HSE06 predicts that interstitial hydrogen close to the interface of SiO$_2$ with the (11-20) face of 4H-SiC (1.5 Å into 4H-SiC from interface 1, bonded to 1 C + 1 Si at charge +1 and to 2 Si at charge -1) (remark: one site in one model) has a net spin moment (charge state -1) of 0.00 μB, a length of the H atom's shortest bond, to Si (charge state -1) of 1.676 Å and an intrinsic atomic orbital (IAO) charge of the H atom (charge state -1) of -0.29 e.